Computed values

With HSE, we obtain for Al_Ga accompanied by added F near the interface of an a-SiO₂ layer on a-InGaZnO₄ (model #2) (6.4 Å into the a-InGaZnO₄ from interface 1) (remark: one site in one model; the passivant doesn't stay bonded at the defect; not checked against measurements) a binding energy (positive if bound) relative to interstitial F 7.0 Å into the amorphous InGaZnO4 (Fermi level at the CBM of amorphous InGaZnO4) of 0.03 eV.